{"compound": "gaseous N2", "method": "ωB97X-D3(BJ)", "electric dipole magnitude [D]": 0.00}
{"compound": "gaseous Al(N(CH3)2)2(hfac)", "system": "hfac: hexafluoroacetylacetonate", "method": "PBE0-D3(BJ)", "static dipole moment [D]": 1.03, "highest occupied molecular orbital energy [eV]": -5.92, "theoretical HOMO-LUMO gap [eV]": 2.52, "zero-point energy [kJ/mol]": 611.7, "entropy S°(T) at T = 298 K [J/(mol K)]": 650}
{"compound": "gaseous Hf(OMe)4(CO)", "method": "PBE0-D3(BJ)", "dipole moment of the molecule, μ [D]": 0.75, "highest occupied molecular orbital (HOMO) energy [eV]": -7.40, "theoretical HOMO–LUMO gap [eV]": 6.48, "ZPE [kJ/mol]": 448.5, "entropy at 298 K and standard pressure [J/(mol K)]": 643, "wavenumber of the strongest IR-active mode in the harmonic approximation [cm^-1]": 1228}
{"compound": "gaseous SiF4(NCMe)", "system": "NCMe: acetonitrile", "method": "PBE0-D3(BJ)", "dipole moment of the molecule, μ [D]": 5.39, "highest occupied molecular orbital (HOMO) energy [eV]": -9.88, "theoretical HOMO–LUMO gap [eV]": 9.37, "ZPE [kJ/mol]": 154.3, "entropy at 298 K and standard pressure [J/(mol K)]": 422, "wavenumber of the strongest IR-active mode in the harmonic approximation [cm^-1]": 1031}
{"compound": "free pair of neutral magnesium and rhenium atoms", "system": "lowest state found, positive when the dipole vector (− to +) points toward Re", "method": "scalar-relativistic r2SCAN", "permanent dipole moment (PDM) at R = 1.2 Å [D]": -1.20, "permanent dipole moment (PDM) at R = 1.3 Å [D]": -1.09, "permanent dipole moment (PDM) at R = 1.4 Å [D]": 1.94, "permanent dipole moment (PDM) at R = 1.5 Å [D]": -0.61, "permanent dipole moment (PDM) at R = 1.6 Å [D]": -1.18, "permanent dipole moment (PDM) at R = 1.8 Å [D]": -1.25}
{"compound": "gaseous RuI2", "system": "name: ruthenium diiodide", "method": "ωB97M-V without VV10//ωB97X-D3(BJ)", "permanent dipole moment (PDM) [D]": 0.00}
{"compound": "gaseous CH2F2", "system": "name: difluoromethane", "method": "ωB97M-V without VV10//ωB97X-D3(BJ)", "permanent dipole moment (PDM) [D]": 1.95, "average static electronic dipole polarizability [Å^3]": 2.65}
{"compound": "gaseous Hf(OSiH2OSiH2OH)(MeCp)(CH3)2", "method": "ωB97X-D3(BJ)", "electric dipole magnitude [D]": 2.91}